| formula | space group | system | functional | remark | energy of substitution [eV] |
|---|---|---|---|---|---|
| BaLaCuSe<sub>3</sub> | Pnma | strontium atom occupying a lanthanum lattice site (Sr<sub>La</sub>), 1 in 8 | AM05 | doubtful: it includes the strain energy of another functional's geometry | 1.29 |